DFT results

Within LDA, Mg1 Pb4 S2 Se1 Te2 (C2/m) is found to have a calculated energy gap of 0.37 eV.
Au1 Lu3 Ni2 (P4/mmm) was studied in HSE06, where its single-crystal elastic constant C33 equals 166.5 GPa, its single-crystal elastic constant C44 equals 38.65 GPa, its Poisson's ratio (Hill) equals 0.313, its v_L (polycrystal) equals 3.539 km/s, its polycrystalline shear wave velocity equals 1.846 km/s and its θ_D^el equals 229.1 K.
Within PBEsol, Cd2 S2 Se3 Zn3 (Imm2) (under biaxial strain of +0.5% in the (001) plane) is found to have a total energy per atom referenced to zero strain of 0.234 meV per atom and a mean biaxial stress (tension positive) of 0.323 GPa.
BaSrCa4P4 (C2/m) was studied in PBEsol, where its arithmetic mean of the Voigt and Reuss shear moduli equals 23.38 GPa, its Young's modulus (Voigt–Reuss–Hill average) equals 59.38 GPa, its maximum zone-centre phonon frequency ω_max of the modelled cell equals 267.3 cm-1, its ΔE_mix vs. P-3m1 BaCa2P2 and P-3m1 SrCa2P2 equals 5.335 meV per atom, its Poisson's ratio (Hill) equals 0.270 and its v_L (polycrystal) equals 5.027 km/s.
Within PBEsol+D3(BJ), Ag2HgSnS4 (I-42m) is found to have a mean atomic volume of 23.3 Å^3/atom.
Within PBEsol, Al2 Fe3 Ge1 (P4/mmm) is found to have a mass per unit volume of 7.110 g/cm³, an average nearest-neighbor distance of 2.440 Å, a cell length a of 2.847 Å, a lattice parameter c of 8.475 Å and a Ge-site bond length averaged over the 8 nearest neighbours of 2.424 Å.
Pd5 Si1 Y1 (P4/mmm) was studied in PBEsol, where its mean atomic volume equals 15.9 Å^3/atom.
zinc-blende CdTe (F-43m) (-2% biaxial strain in the (111) plane) was studied in PBEsol, where its total energy per atom referenced to zero strain equals 6.653 meV per atom and its mean biaxial stress (tension positive) equals -1.506 GPa.